Calculated properties

Formula & Space group & Case & Functional & a [Å] & ρ_calc [g/cc] & Average nearest-neighbour interatomic distance [Å] & Shortest Cd–X distance (X in the first shell) [Å] & Maximum first-shell Cd–neighbour separation r_max [Å] & Mean transverse normal strain [%] & experimental value \\
\hline
pyrite-type CdS2 & Pa-3 & uniaxial [111] strain of +2% & DFT (PBEsol) & 6.301 & 4.689 & 2.278 & 2.676 & 2.693 & -0.648 & unstrained CdS2 (pyrite, Pa-3): a = 6.303 Å \\